First-principles data

aqueous [Hf(C9H6NO)(OH)5]²⁻, pentagonal bipyramidal, singlet, ligand bound by 1 phenolic O and 1 ring N; ligand, in any protonation state: 8-hydroxyquinolinate | ωB97M-V/SMD//B3LYP-D4 with no outer waters | Wiberg bond order from Hf to the ligand's phenolic O 0.41 | Wiberg bond order from Hf to the ligand's ring N 0.27 | lowest Wiberg bond order from Hf to hydroxide 0.60 | highest Wiberg bond order from Hf to hydroxide 0.63